{"compound": "(010)-oriented Al2CaO4 surface", "space_group": "P21/m", "method": "r2SCAN", "energy of adsorption of NH3 using the density functional chosen for this attempt [eV]": -0.90}